Simulation summary

crystal, symmetry, system, method, remark, total spin moment ms of the cell [μB], maximum local spin moment [μB]
WMoSe2Te2, P-3m1, "Nb substituting for W, 1 in 6", DFT (LDA), doubtful, 0.001, 0.000